[r²SCAN+rVV10] rhombohedral K4MnNp3Te8 [No. 166]: ΔH_f = -1.25 eV/atom
[r2SCAN] rhombohedral Sc2MgAu4Ga [No. 166]: imaginary dielectric function ε_2 (interband only) at 0.5 eV = 141, imaginary dielectric function ε_2 (interband only) at 0.75 eV = 60, imaginary dielectric function ε_2 (interband only) at 1 eV = 35, imaginary dielectric function ε_2 (interband only) at 1.25 eV = 24, imaginary dielectric function ε_2 (interband only) at 1.5 eV = 16, imaginary dielectric function ε_2 (interband only) at 2 eV = 10
[r2SCAN] Mn2FePt9 [P4/mmm]: calculated E_g = 0.00 eV
[r2SCAN] fingerite (Cu11V6O26): mean Cu Bader volume = 9.5 Å^3, mean V Bader volume = 7.5 Å^3, mean O Bader volume = 13.1 Å^3